DFT results

We ran DFT-r2SCAN on SrZrGe₂O₇ (space group C2, monoclinic) (at 300 K) and found that its ω at 50% κph accumulation (100 nm grains) is 96 cm⁻¹ and its ω at 90% κph accumulation (100 nm grains) is 304 cm⁻¹.
We ran r2SCAN+U on Fe₂Pt₂O₇ (space group Fd-3m, cubic) (at 600 K) and found that its ω at 50% κph accumulation (100 nm grains) is 66 cm⁻¹ and its ω at 90% κph accumulation (100 nm grains) is 241 cm⁻¹.
We ran r2SCAN+U on FeB₄O₇ (space group P2₁/m, monoclinic) (at 600 K) and found that its ω at 50% κph accumulation (100 nm grains) is 177 cm⁻¹ and its ω at 90% κph accumulation (100 nm grains) is 780 cm⁻¹.
When perovskite LaErO₃ (at 300 K) is calculated with DFT-r2SCAN, the ω at 50% κph accumulation (100 nm grains) is 61 cm⁻¹ and the ω at 90% κph accumulation (100 nm grains) is 306 cm⁻¹.
When Cs₃W₂Cl₉ (space group P6₃/mmc, hexagonal) (at 300 K) is calculated with r2SCAN+U+rVV10, the ω at 50% κph accumulation (100 nm grains) is 26 cm⁻¹ and the ω at 90% κph accumulation (100 nm grains) is 45 cm⁻¹.
We ran r2SCAN+rVV10 on AgAlSnTe₄ (space group I-4, tetragonal) (at 300 K) and found that its ω at 50% κph accumulation (100 nm grains) is 30 cm⁻¹ and its ω at 90% κph accumulation (100 nm grains) is 55 cm⁻¹.
We ran DFT-r2SCAN on BaSrRhO₃ (space group C2/m, monoclinic) (at 600 K) and found that its ω at 50% κph accumulation (100 nm grains) is 71 cm⁻¹ and its ω at 90% κph accumulation (100 nm grains) is 237 cm⁻¹.
When RbFe₂S₃ (space group Cmcm, orthorhombic) (at 300 K) is calculated with DFT-r2SCAN, the ω at 50% κph accumulation (100 nm grains) is 82 cm⁻¹ and the ω at 90% κph accumulation (100 nm grains) is 193 cm⁻¹.
We ran r2SCAN+U on glaserite-type Na₃Fe(PO₄)₂ (at 300 K) and found that its ω at 50% κph accumulation (100 nm grains) is 78 cm⁻¹ and its ω at 90% κph accumulation (100 nm grains) is 297 cm⁻¹.
We ran DFT-r2SCAN on Mg₄ZrN₄ (space group P-1, triclinic) (at 600 K) and found that its ω at 50% κph accumulation (100 nm grains) is 82 cm⁻¹ and its ω at 90% κph accumulation (100 nm grains) is 287 cm⁻¹.
When CsRbCa2Bi2 (space group P4mm) (at 600 K) is calculated with r2SCAN+rVV10, the ω at 50% κph accumulation (100 nm grains) is 34 cm⁻¹ and the ω at 90% κph accumulation (100 nm grains) is 175 cm⁻¹.
When lithium niobite (space group R3m, rhombohedral) (at 600 K) is calculated with DFT-r2SCAN, the ω at 50% κph accumulation (100 nm grains) is 162 cm⁻¹ and the ω at 90% κph accumulation (100 nm grains) is 338 cm⁻¹.
We ran DFT-r2SCAN on zinc diselenite (space group Pbcn, orthorhombic) (at 600 K) and found that its ω at 50% κph accumulation (100 nm grains) is 53 cm⁻¹ and its ω at 90% κph accumulation (100 nm grains) is 313 cm⁻¹.
When Hg₂As₃Br (space group C2/c, monoclinic) (at 600 K) is calculated with r2SCAN+rVV10, the ω at 50% κph accumulation (100 nm grains) is 32 cm⁻¹ and the ω at 90% κph accumulation (100 nm grains) is 183 cm⁻¹.
We ran DFT-r2SCAN on monoclinic SiP2O7 (space group P21/c) (at 600 K) and found that its ω at 50% κph accumulation (100 nm grains) is 142 cm⁻¹ and its ω at 90% κph accumulation (100 nm grains) is 456 cm⁻¹.
When Cu₂MgSiSe₄ (space group I-42m, tetragonal) (at 600 K) is calculated with DFT-r2SCAN, the ω at 50% κph accumulation (100 nm grains) is 40 cm⁻¹ and the ω at 90% κph accumulation (100 nm grains) is 114 cm⁻¹.